When the hop of a single Sb impurity into an adjacent Al vacancy in cubic Al (aluminium) [#225] (jump vector (0, 0.5, 0.5) in fractional coordinates, jump length 2.83 Å) is calculated with RPBE + a wind-force scattering model (remark: the same calculation in r2SCAN missed its lab check), the K (= Z*$_w$·ρ, j ∥ jump direction, negative along the electron flow) is -317 micro-ohm cm.
We ran ωB97M-V//r²SCAN+rVV10 on SiH3(NiPr2) adsorbed on a free monolayer of MoS2, with one top S in 16 missing (coverage 0.72 per nm², intact) (remark: not checked against measurements) and found that its binding energy to the surface (negative if bound) is -0.69 eV.